## the Si vacancy on Si-terminated C40 NbSi2(10-10), top atoms shifted to the lowest form found in the cut's own cell
DFT (r2SCAN) results
remark: not checked against measurements
Vineyard pre-exponential factor of the jump rate along [010]: 16 THz
imaginary frequency of the transition state for diffusion along [010] (absolute value): 3.6 THz

## Al adatom on NiAl(211) (CsCl prototype, Al/Ni termination), unreconstructed
DFT (r2SCAN) results
remark: not checked against measurements
attempt frequency ν$_{0}$ (Vineyard) across [01$\bar{1}$]: 3.0 THz
TS imaginary frequency, magnitude, across [01$\bar{1}$]: 2.7 THz

## adsorbed Al atom on fcc-Al(210), unreconstructed
DFT (r2SCAN) results
remark: not checked against measurements; this ideal face wouldn't be stable in equilibrium
Vineyard pre-exponential factor of the jump rate along [001]: 7.3 THz
imaginary frequency of the transition state for diffusion along [001] (absolute value): 0.2 THz

## Sc adatom on Al-terminated L12 Al3Sc(210), lowest-energy termination, no surface reconstruction
DFT (r2SCAN) results
remark: not checked against measurements; uses lower magnetic states in which it wasn't relaxed; this ideal face wouldn't be stable in equilibrium
Vineyard pre-exponential factor of the jump rate along [001]: 24 THz
imaginary frequency of the transition state for diffusion along [001] (absolute value): 2.2 THz

## surface Al vacancy on C2/m CuAl(20$\bar{1}$) with Al/Cu termination, β = 125° unit cell, top atoms displaced to the lowest-energy structure found in the original surface cell
DFT (r2SCAN) results
remark: not checked against measurements; its lowest form is Cu vacancy plus Cu on Al's site; this form of the face wouldn't be stable in equilibrium
Vineyard pre-exponential factor of the jump rate along [0$\bar{1}$0]: 7.7 THz
imaginary frequency of the transition state for diffusion along [0$\bar{1}$0] (absolute value): 1.6 THz

## surface vacancy V_Al on Al-terminated Al$_{3}$Nb(001) (D0_22 structure), lowest-energy termination, no surface reconstruction
DFT (r2SCAN) results
remark: not checked against measurements; uses lower magnetic states in which it wasn't relaxed; this ideal face wouldn't be stable in equilibrium
frequency factor from Vineyard theory: 7.1 THz
abs(ν$_{imag}$) at the saddle point: 2.5 THz

## Al monovacancy on the Ca termination of C15-type Al$_{2}$Ca(311), lowest-energy termination, no surface reconstruction
DFT (r2SCAN) results
remark: not checked against measurements; a lower path may exist; this ideal face wouldn't be stable in equilibrium
attempt frequency ν$_{0}$ (Vineyard) across [0$\bar{1}$1]: 26 THz
TS imaginary frequency, magnitude, across [0$\bar{1}$1]: 2.3 THz

## Si atom adsorbed on the Si termination of CsCl-type OsSi(111), lowest-energy termination, no surface reconstruction
DFT (r2SCAN) results
remark: not checked against measurements; this ideal face wouldn't be stable in equilibrium; uses lower magnetic states in which it wasn't relaxed
frequency factor from Vineyard theory: 5.7 THz
abs(ν$_{imag}$) at the saddle point: 1.2 THz

## Cu adatom on Al-terminated θ-CuAl2(211), lowest-energy termination, no surface reconstruction
DFT (r2SCAN) results
remark: not checked against measurements; a lower path may exist; this ideal face wouldn't be stable in equilibrium
Vineyard pre-exponential factor of the jump rate along [$\bar{1}$11]: 11 THz
imaginary frequency of the transition state for diffusion along [$\bar{1}$11] (absolute value): 1.2 THz

## the Ti adatom on Si-terminated C54 TiSi2(111), top atoms shifted to the lowest form found in the cut's own cell, with a the shortest axis and c the longest
DFT (r2SCAN) results
remark: not checked against measurements; a lower path may exist; the path runs obliquely to this direction
attempt frequency ν$_{0}$ (Vineyard) across [$\bar{1}$10]: 16 THz
TS imaginary frequency, magnitude, across [$\bar{1}$10]: 3.5 THz